Computed values

r²SCAN with semicore states gives an O atom (bonded to 1 In, 1 Ga and 1 Zn at 1.88 to 2.13 Å) in InGaZnO4 (amorphous) (pristine, quenched model 8) (remark: such values missed their lab check; a learned potential made the glass) a nuclear quadrupole coupling constant C_Q of ¹⁷O of 3.35 MHz.